DFT results

[optB88-vdW] Hf2Ta2CN3 [P4mm]: average volume per atom = 11.4 Å³ per atom